Crystal	Symmetry	Case	Functional	Remark	Substitution energy [eV]
MgVO3	Cmcm	Ni substituting for Mg, 1 in 6	BEEF-vdW	doubtful: it includes the strain energy of another functional's geometry	4.7
tetragonal TiIrRhIn	I-4m2, No. 119	substitutional Mg impurity at the In site, 1 out of 8	r2SCAN+SOC	-	-0.2
Ga3Al2P3Sb2	Cm	As substituting for P (site 2 of 2), 1 in 9	GAM	doubtful: it includes the strain energy of another functional's geometry	0.1
orthorhombic SiGe	Pmm2, No. 25	substitutional Co impurity at the Si site (site 3 of 5), 1 out of 16	r2SCAN meta-GGA	-	1.7
monoclinic KAs2	C2/m, No. 12	substitutional Sr impurity at the K site, 1 out of 12	rev-vdW-DF2	doubtful: it includes the strain energy of another functional's geometry	-0.2
rhombohedral In4Al3P6As	R3m, No. 160	substitutional Hg impurity at the In site (site 1 of 4), 1 out of 12	r2SCAN+D3(BJ)	doubtful: it includes the strain energy of another functional's geometry	1.7
orthorhombic copper germanate	Pmma, No. 51	substitutional Ag impurity at the Ge site, 1 out of 8	HSE06+D3(BJ)	not the ground state; doubtful: it includes the strain energy of another functional's geometry	9.1
rock-salt indium arsenide	-	substitutional Mo impurity at the In site, 1 out of 16	r2SCAN+rVV10	doubtful	0.8
monoclinic Ga8P3As4Sb	Pm, No. 6	substitutional Se impurity at the As site (site 2 of 4), 1 out of 8	HSE06 hybrid DFT	doubtful: it includes the strain energy of another functional's geometry	0.7
Zn3Mo2O9	P21/m	Ag substituting for Mo (site 2 of 2), 1 in 4	HSE06 hybrid DFT	doubtful: it includes the strain energy of another functional's geometry	15.5
tetragonal BaCuAlSi2	I-4m2, No. 119	substitutional As impurity at the Si site, 1 out of 10	r2SCAN meta-GGA	-	-0.6
rhombohedral LaAuGa2	R-3m, No. 166	substitutional In impurity at the Ga site, 1 out of 16	vdW-DF-cx	doubtful: it includes the strain energy of another functional's geometry	0.4